Simulation summary

O₂SnSr (space group P4mm)
functional: rVV10
volume: 17.8 Å³ per atom